DFT results

- Ag4TeS5 in I4/m, tetragonal: r²SCANh E_f 0.0 eV atom⁻¹